crystal	symmetry	functional	result
CsRbNa2O2 (cesium rubidium sodium oxide)	No. 99	r²SCAN	mean atomic volume 19.3 Å³/atom
AuRuF6 (gold ruthenium fluoride)	No. 2	r²SCAN linear response	magnon bandwidth from linear-response theory 175 meV; θCW (linear response) 24 K; spin-wave velocity (linear response) 22.5 km s⁻¹
Cs2CdCrCl6 (cesium cadmium chromium chloride)	No. 139	r²SCAN+U+rVV10	theoretical density 3.90 g/cm3; ΔE vs. competing phases 7 meV atom⁻¹
MnCrO4 (manganese chromium oxide)	No. 74	r²SCAN+U	theoretical density 4.22 g/cm3; electronic density of states at the Fermi level N(EF) 0.163 per eV per atom